At the PBEsol on r²SCAN+rVV10 geometries level, a free-standing (111) slab of monoclinic (P21/c) HfO2 with 6 cation layers (bare, doped with 2 Y for Hf and 1 O vacancy per 49 Å² cell, dopants in the outermost cation layer) (remark: not checked against measurements) shows a ΔE_sol (host + bixbyite Y2O3 → doped host + monoclinic HfO2) of -0.239 eV per Y and a Δ(E_vac,near − E_vac,far) on doping (faces near to and far from the dopants) of -0.31 eV.
According to r²SCAN on r²SCAN+rVV10 geometries, a free-standing (101) slab of tetragonal (P42/nmc) ZrO2 with 6 cation layers (indexed on a 3.6 × 3.6 × 5.2 Å cell, bare, doped with 1 Y for Zr and 1 interstitial H per 45 Å² cell, dopants in the outermost cation layer) (remark: not checked against measurements) has an incorporation energy of Y from bixbyite Y2O3 and H2O, with monoclinic ZrO2 as by-product of -1.753 eV per Y and a Δ(E_vac,near − E_vac,far) on doping (faces near to and far from the dopants) of -1.27 eV.
At the LDA on r²SCAN+rVV10 geometries level, a free-standing (0001) film of 6 cation layers cut from hexagonal (P-3m1) La2O3 (indexed on a 3.9 × 3.9 × 6.1 Å cell, 2×2 cell, bare, doped with 1 Y for La per 53 Å² cell, dopants in the middle layers) (remark: not checked against measurements) shows a solution energy (taking up bixbyite Y2O3 and giving off hexagonal La2O3) of 0.365 eV per Y and an absolute change in vacuum-level offset upon doping of 0.12 eV.
At the PBEsol on r²SCAN+rVV10 geometries level, anatase TiO2 (101) (bulk I41/amd, free-standing slab, 6 cation layers) (2×1 cell, bare, doped with 1 Y for Ti and 1 interstitial H per 39 Å² cell, dopants in the middle layers) (remark: not checked against measurements) shows a solution energy (taking up bixbyite Y2O3 and H2O and giving off rutile TiO2) of 0.581 eV per Y and an absolute change in vacuum-level offset upon doping of 0.12 eV.